{"formula": "polar orthorhombic (Pca21) ZrO2 with Ge on 6.25% of the cation sites", "case": "(111) film at +2% biaxial strain, one quasi-random Zr30Ge2O64 cell, uniform polarization reversal with the polar and spacer layers swapping roles", "xc": "HSE06 on r2SCAN+rVV10 geometries", "remark": "the polar phase is strongly distorted", "calculated band gap (at the transition state) [eV]": 5.65}
{"formula": "OH-terminated amorphous HfO2 (6.7 OH nm⁻²)", "case": "tetrakis(tert-butoxo)hafnium adsorbed, 2.39 nm² cell", "xc": "transition-state theory on r2SCAN+rVV10", "remark": "not checked against measurements; one patch of a glass that a learned potential made", "Arrhenius activation energy of molecular desorption (250 °C) [eV]": 2.39, "log10 of the prefactor of molecular desorption in s⁻¹ (250 °C)": 25.4, "log10 of the rate constant of molecular desorption in s⁻¹ (150 °C)": -3.1, "log10 of the rate constant of molecular desorption in s⁻¹ (250 °C)": 2.4, "log10 of the rate constant of molecular desorption in s⁻¹ (350 °C)": 6.1, "log10 of the rate constant of molecular desorption in s⁻¹ (450 °C)": 8.7}